DFT results

We ran r²SCAN on O on N's site next to a vacancy of Si in Si2N2O (Cmc21) (charge +1) (remark: such values missed their lab check; the frozen core may make Si's shifts 10 to 20% too large) and found that its initial-state Si 2p BE shift vs. pristine bulk (one atom, 2.6 Å from defect center) is 0.53 eV, its initial-state Si 2p BE shift vs. pristine bulk (one atom, 2.7 Å from defect center) is 0.73 eV, its initial-state Si 2p BE shift vs. pristine bulk (one atom, 2.8 Å from defect center) is 0.66 eV, its silicon 2p initial-state core-level shift (CLS) in binding energy with respect to the pristine crystal, for the one atom with the lower value among 2 inequivalent types 3.1 Å from the center of the defect is 0.73 eV, its Si 2p BE(defective) − BE(pristine), initial state only, single atom, higher-valued of 2 kinds of site at 3.1 Å from the defect centre is 1.21 eV and its initial-state Si 2p BE shift vs. pristine bulk (one atom, 3.3 Å from defect center) is 1.23 eV.

When gaseous SiOClBr (name: bromochlorooxosilicon) is calculated with B2GP-PLYP-D3(BJ)//ωB97X-D3(BJ), the first vertical ionization energy is 11.13 eV and the adiabatic ionisation energy is 10.56 eV.

We ran HSE06 on r2SCAN+rVV10 geometries on the MoSe2 (bottom)/MoSSe (top) bilayer with stacking sequence AbA BcB and Se-Mo-S planes in ascending order (stacking notation starts at the bottom, capitals mark anions, common in-plane lattice imposed on the layers) (remark: not checked against measurements) and found that its calculated VBM–CBM gap is 1.70 eV.

We ran HSE06 on r2SCAN geometries on an O atom (bonded to 1 In and 2 Ga; to 2 In and 2 Ga without the defect; 3.77 Å from the defect) at an O vacancy holding two H (charge +2; as one H on metal and a hydroxyl; the missing O was bonded to 1 In and 2 Ga; nearest metals Ga at 1.8 Å, In at 2.1 Å, Ga at 2.2 Å, In at 3.3 Å and Ga at 3.6 Å) in a-In-Ga-O (cation ratio In:Ga = 1:2) (remark: such values missed their lab check; a learned potential made the glass; the structure isn't a minimum in HSE06) and found that its electric quadrupole coupling constant C_Q of the O-17 nucleus is 4.48 MHz.

We ran r²SCAN on an O atom (neighbours Zn at 1.98 Å (which has 4 O), In at 2.09 Å (4 O), In at 2.10 Å (5 O); 3.52 Å from the defect) at an O vacancy holding one H (charge 0; as H on metal; the missing O was bonded to 1 In, 1 Ga and 1 Zn; nearest metals Zn at 1.9 Å, In at 2.3 Å, Ga at 3.2 Å, In at 3.7 Å and In at 3.8 Å) in InGaZnO4 in a low-density amorphous state at 5.24 g/cm³ (remark: not checked against measurements; a learned potential made the glass; it may ionize in a larger cell; this form is never the stable one in HSE06) and found that its isotropic component of the ¹⁷O hyperfine tensor is -86.0 MHz, its smallest-magnitude principal value of the ¹⁷O hyperfine tensor is -83.0 MHz, its ¹⁷O HFC tensor principal value of intermediate magnitude is -84.0 MHz and its principal ¹⁷O hyperfine coupling constant of largest magnitude is -90.0 MHz.

We ran transition-state theory on ωB97M-V//r2SCAN+rVV10 on dichlorobis(cyclopentadienyl)hafnium adsorbed on a full inhibitor layer of acetic acid (bound by AcOH + NH2* → C2H3O2* + NH3; 4.3 per nm²), less one molecule per cell, on amorphous Si3N4, surface groups: 4.3 NH2/nm² + 4.3 NH/nm² (10 Pa gas pressure, 1.16 nm² cell) (remark: not checked against measurements; one patch of a glass that a learned potential made; the slab has a lower form; with estimated vibrations) and found that its log10 of the equilibrium fractional coverage by the intact molecule at 250 °C, ignoring reactions is -3.1.

We ran harmonic transition-state theory on optB88-vdW//rev-vdW-DF2 on the bond scission of adsorbed CHCHCHC that gives CCHCHC* and H* on molybdenum (110) (remark: the same calculation in rev-vdW-DF2 missed its lab check on barriers) and found that its log10 k_f(200 °C) in s⁻¹ is 7.0, its log10 k_f(300 °C) in s⁻¹ is 8.1, its log10 k_f(400 °C) in s⁻¹ is 8.9 and its log10 k_b (s⁻¹ per site, unit coverages) at 300 °C is 4.6.

We ran DD-r2SCAN on H_i-O_i in hafnium zirconate (HfZrO4) (Pc, no. 7) (ordered alloy, lowest-energy configuration for each charge state) (remark: not checked against measurements) and found that its ΔV_rel (q = +1, E_F = E_V) is 7.9 Å³, its relaxation volume ΔV_rel of the +1 charge state, Fermi energy at the conduction band edge is 10.0 Å³, its slope of defect formation energy vs. (001) biaxial tensile strain, charge state +1, Fermi level at VBM is -70 meV/% and its linear coefficient of E_f(ε) for uniaxial stress in the [100] direction, ε > 0 in tension, charge state +1, ε_F at the VBM is -51 meV/%.

When an In atom (neighbours O at 2.05, 2.06, 2.10 and 2.15 Å; nearest metal Zn at 3.22 Å; 5.03 Å from the defect) at an O vacancy (charge +1; the missing O was bonded to 2 In and 1 Ga; nearest metals In at 1.9 Å, In at 2.1 Å, Ga at 2.3 Å, In at 3.3 Å and In at 3.7 Å) in a-In–Ga–Zn–O with cation ratio In:Ga:Zn = 3:1:2 is calculated with LAK on r2SCAN geometries (remark: a learned potential made the glass; it may ionize in a larger cell; this form is never the stable one in HSE06), the integrated s spin density within the atom's PAW sphere is 0.002 electrons, the p contribution to the atom's net spin in its projector augmented-wave (PAW) sphere is 0.001 electrons and the on-site d spin population (PAW sphere) is 0.000 electrons.

We ran r²SCAN on titanium(III) nitride (TiN) (Fm-3m, no. 225) (under uniaxial tension along [210], all other stress components relaxed) and found that its true stress at 1% tensile strain is 4.99 GPa, its true stress at 2.5% tensile strain is 11.7 GPa, its true stress at 5% tensile strain is 21.0 GPa, its true stress at 7.5% tensile strain is 28.2 GPa and its true stress at 10% tensile strain is 33.3 GPa.

We ran B2GP-PLYP-D3(BJ)//ωB97X-D3(BJ) on gaseous RuH2(CO)3 (name: tricarbonyldihydridoruthenium) (remark: not checked against measurements) and found that its first vertical ionization energy is 9.51 eV, its AIE (cation rearranges) is 7.98 eV, its vertical electron affinity EA_v is 1.43 eV, its EA (adiabatic) is 1.77 eV and its anion VDE is 1.95 eV.

When an O atom (bonded to 1 In and 3 Ga; to 2 In and 2 Ga without the defect; 2.12 Å from the defect) at an O vacancy (charge 0; the missing O was bonded to 1 In and 2 Ga; nearest metals In at 1.6 Å, Ga at 1.7 Å, Ga at 2.1 Å, Ga at 3.5 Å and Ga at 3.7 Å) in a-In–Ga–Zn–O with cation ratio In:Ga:Zn = 1:2:1 is calculated with r²SCAN (remark: such values missed their lab check; a learned potential made the glass), the electric quadrupole coupling constant C_Q of the O-17 nucleus is 2.60 MHz and the quadrupolar asymmetry is 0.58.